Computed values

TeI (tellurium(I) iodide) (C2/m) by an independent-particle absorption spectrum (r²SCAN+rVV10, shifted to HSE06's gap) -> birefringence Δn at 589 nm 1.488, index of refraction at 589 nm 4.79, calculated energy of the absorption threshold above the fundamental gap 0.33 eV
NaSbO2 (sodium metaantimonite) (C2/c) by an independent-particle absorption spectrum (r²SCAN, shifted to HSE06's gap) -> birefringence Δn at 589 nm 0.236, index of refraction at 589 nm 2.14, calculated energy of the absorption threshold above the fundamental gap 0.41 eV
BaTeS3 (P21/m) by an independent-particle absorption spectrum (r²SCAN, shifted to HSE06's gap) -> birefringence Δn at 589 nm 0.481, index of refraction at 589 nm 2.54, calculated energy of the absorption threshold above the fundamental gap 0.37 eV
CsSnF3 (cesium trifluorostannate) (Pm-3m) by an independent-particle absorption spectrum (r²SCAN, shifted to HSE06's gap) -> birefringence Δn at 589 nm 0.000, index of refraction at 589 nm 2.02, calculated energy of the absorption threshold above the fundamental gap 0.01 eV
SnF3 (R-3) by an independent-particle absorption spectrum (r²SCAN+rVV10, shifted to HSE06's gap) -> birefringence Δn at 589 nm 0.026, index of refraction at 589 nm 1.69, calculated energy of the absorption threshold above the fundamental gap 0.27 eV
Rb2OTe (Cmc2_1) by an independent-particle absorption spectrum (r²SCAN, shifted to HSE06's gap) -> birefringence Δn at 589 nm 0.057, index of refraction at 589 nm 2.05, calculated energy of the absorption threshold above the fundamental gap 0.07 eV
K2S3 (dipotassium trisulfide) (Cmc2_1) by an independent-particle absorption spectrum (r²SCAN+rVV10, shifted to HSE06's gap) -> birefringence Δn at 589 nm 0.490, index of refraction at 589 nm 2.12, calculated energy of the absorption threshold above the fundamental gap 0.16 eV
Sr2MgMoO6 (strontium magnesium molybdenum oxide) (I4/m) by an independent-particle absorption spectrum (r²SCAN, shifted to HSE06's gap) -> birefringence Δn at 589 nm 0.002, index of refraction at 589 nm 2.25, calculated energy of the absorption threshold above the fundamental gap 0.25 eV
MoMgBa2O6 (Fm-3m) by an independent-particle absorption spectrum (r²SCAN+rVV10, shifted to HSE06's gap) -> birefringence Δn at 589 nm 0.000, index of refraction at 589 nm 2.29, calculated energy of the absorption threshold above the fundamental gap 0.32 eV
rhombohedral copper scandium oxide by an independent-particle absorption spectrum (r²SCAN, shifted to HSE06's gap) -> birefringence Δn at 589 nm 0.201, index of refraction at 589 nm 2.30, calculated energy of the absorption threshold above the fundamental gap 0.05 eV
Sn2OF2 (C2/m) by an independent-particle absorption spectrum (r²SCAN, shifted to HSE06's gap) -> birefringence Δn at 589 nm 0.211, index of refraction at 589 nm 2.15, calculated energy of the absorption threshold above the fundamental gap 0.12 eV
CaGeN2 (I-42d) by an independent-particle absorption spectrum (r²SCAN, shifted to HSE06's gap) -> birefringence Δn at 589 nm 0.080, index of refraction at 589 nm 2.28, calculated energy of the absorption threshold above the fundamental gap 0.07 eV
Ta2Hg3O2F8 (P2_1/c) by an independent-particle absorption spectrum (r²SCAN+rVV10, shifted to HSE06's gap) -> birefringence Δn at 589 nm 0.813, index of refraction at 589 nm 2.16, calculated energy of the absorption threshold above the fundamental gap 0.00 eV
SnTiO3 (P-31m) by an independent-particle absorption spectrum (r²SCAN, shifted to HSE06's gap) -> birefringence Δn at 589 nm 0.126, index of refraction at 589 nm 2.00, calculated energy of the absorption threshold above the fundamental gap 0.39 eV
AgCs2I5 (Pmm2) by an independent-particle absorption spectrum (r²SCAN+rVV10, shifted to HSE06's gap) -> birefringence Δn at 589 nm 0.270, index of refraction at 589 nm 1.56, calculated energy of the absorption threshold above the fundamental gap 0.05 eV
AgTi2As3O12 (R-3c) by an independent-particle absorption spectrum (r²SCAN, shifted to HSE06's gap) -> birefringence Δn at 589 nm 0.047, index of refraction at 589 nm 1.94, calculated energy of the absorption threshold above the fundamental gap 0.06 eV
YOBr3 (Cmc21) by an independent-particle absorption spectrum (r²SCAN+rVV10, shifted to HSE06's gap) -> birefringence Δn at 589 nm 0.790, index of refraction at 589 nm 2.20, calculated energy of the absorption threshold above the fundamental gap 0.81 eV
Cd2AsO4F (C2/c) by an independent-particle absorption spectrum (r²SCAN, shifted to HSE06's gap) -> birefringence Δn at 589 nm 0.021, index of refraction at 589 nm 1.78, calculated energy of the absorption threshold above the fundamental gap 0.76 eV
Sn2SiSF6 (P1) by an independent-particle absorption spectrum (r²SCAN+rVV10, shifted to HSE06's gap) -> birefringence Δn at 589 nm 0.333, index of refraction at 589 nm 2.02, calculated energy of the absorption threshold above the fundamental gap 0.20 eV
Tc4O11F6 (P-1) by an independent-particle absorption spectrum (r²SCAN+rVV10, shifted to HSE06's gap) -> birefringence Δn at 589 nm 0.345, index of refraction at 589 nm 2.36, calculated energy of the absorption threshold above the fundamental gap 0.07 eV
InKTe2 (I4/mcm), gap: own, wavelength: 589, thickness: 500 by r²SCAN+rVV10 -> birefringence Δn at 589 nm 0.364
InScCs2Br6 (Fm-3m) by an independent-particle absorption spectrum (r²SCAN+rVV10, shifted to HSE06's gap) -> birefringence Δn at 589 nm 0.000, index of refraction at 589 nm 2.03, calculated energy of the absorption threshold above the fundamental gap 0.15 eV
RbBr3 (rubidium tribromide) (Pnnm) by an independent-particle absorption spectrum (r²SCAN, shifted to HSE06's gap) -> birefringence Δn at 589 nm 0.713, index of refraction at 589 nm 2.09, calculated energy of the absorption threshold above the fundamental gap 0.19 eV
KCuZnS2 (I-4m2) by an independent-particle absorption spectrum (r²SCAN+rVV10, shifted to HSE06's gap) -> birefringence Δn at 589 nm 0.065, index of refraction at 589 nm 2.36, calculated energy of the absorption threshold above the fundamental gap 0.09 eV
Sr2Sb2O2Se3 (C2/c) by an independent-particle absorption spectrum (r²SCAN+rVV10, shifted to HSE06's gap) -> birefringence Δn at 589 nm 2.227, index of refraction at 589 nm 3.88, calculated energy of the absorption threshold above the fundamental gap 0.09 eV
BeNaSb (P6_3/mmc) by an independent-particle absorption spectrum (r²SCAN+rVV10, shifted to HSE06's gap) -> birefringence Δn at 589 nm 0.239, index of refraction at 589 nm 4.46, calculated energy of the absorption threshold above the fundamental gap 0.64 eV
AuKBr2 (I4/mcm) by an independent-particle absorption spectrum (r²SCAN+rVV10, shifted to HSE06's gap) -> birefringence Δn at 589 nm 0.328, index of refraction at 589 nm 2.06, calculated energy of the absorption threshold above the fundamental gap 0.59 eV
tetragonal SrTiO3 (I4/mcm) by an independent-particle absorption spectrum (r²SCAN, shifted to HSE06's gap) -> birefringence Δn at 589 nm 0.001, index of refraction at 589 nm 2.32, calculated energy of the absorption threshold above the fundamental gap 0.34 eV [experiment: SrTiO3 (Pm-3m): refractive index 2.49 (average index, visible); SrTiO3 (phase not stated): size of the birefringence 0.0024 (single crystal, fully 18O-substituted, approximate low-temperature maximum, under 1.40 kV/cm along [110], rotating analyzer)]
AcTeBr (P21/c) by an independent-particle absorption spectrum (r²SCAN, shifted to HSE06's gap) -> birefringence Δn at 589 nm 0.240, index of refraction at 589 nm 2.42, calculated energy of the absorption threshold above the fundamental gap 0.05 eV
CsBrCl4 (P-1) by an independent-particle absorption spectrum (r²SCAN+rVV10, shifted to HSE06's gap) -> birefringence Δn at 589 nm 0.784, index of refraction at 589 nm 2.06, calculated energy of the absorption threshold above the fundamental gap 0.11 eV
CuP4S3Br (P-1) by an independent-particle absorption spectrum (r²SCAN+rVV10, shifted to HSE06's gap) -> birefringence Δn at 589 nm 0.259, index of refraction at 589 nm 2.57, calculated energy of the absorption threshold above the fundamental gap 0.19 eV
In2TeSe2 (I4_1md), gap: own, wavelength: 589, thickness: 500 by DFT-PBEsol -> birefringence Δn at 589 nm 0.116